Calculated properties

crystal, case, method, remark, distance of the departing oxygen atom from the attacked niobium atom [Å], Nb–F distance (attacked atom to the molecule's F) [Å], separation between the incoming molecule's F and the transferred H [Å], O···H distance (leaving atom to transferred atom) [Å]
a-Nb2O5, "reaction Nb-O + HF → Nb-F + H-O of one molecule with one Nb-O bond, before reaction, molecule next to a 2 Å scissile bond chosen as representative, where the attacked niobium has 6 O ligands and the leaving oxygen binds 2 Nb at 163° to the bond", r2SCAN+rVV10, a learned potential made the glass; other bonds change too, 2.03, 3.45, 1.04, 4.15